formula; system; method; E_vac(modified) − E_vac(unmodified), each relative to the potential deep in the slab [eV]
AlN(10-10), with one NH2 on each top Al and one H on each top N, after adsorbing 6.5 HF per nm²; 0.93 nm² cell; rev-vdW-DF2//r²SCAN+rVV10; -0.01